{"formula": "Au₃SbBi₂", "case": "(100) surface slab, ~14 Å thick ({11-20} of the parent hexagonal lattice), outermost Bi replaced by Sn", "xc": "HISS", "calculated bandgap [eV]": 0.0}